Calculated properties

According to DFT (r2SCAN), BiPbRbF6 (P-6, hexagonal) has a computed Eg (direct) of 5.35 eV.
At the hybrid DFT (HSE06) level, CdLaKTe3 (R3m, rhombohedral) shows a computed Eg (direct) of 2.11 eV.
At the r2SCAN+rVV10 level, AlAgSeS (P3m1, trigonal) shows a computed Eg (direct) of 1.71 eV.
At the r2SCAN+rVV10 level, Ba3P2H2 (P3m1, trigonal) shows a computed Eg (direct) of 1.26 eV.
At the hybrid DFT (HSE06) level, Al2ZnSe3S (R-3m, rhombohedral) shows a computed Eg (direct) of 2.62 eV.
At the hybrid DFT (HSE06) level, LuLiRb2Cl6 (I4/m, tetragonal) shows a computed Eg (direct) of 6.81 eV.
At the r2SCAN+rVV10 level, CaHg2F6 (Immm) shows a computed Eg (direct) of 2.48 eV.
At the hybrid DFT (HSE06) level, PdSeO4 (C2/c) shows a computed Eg (direct) of 3.46 eV.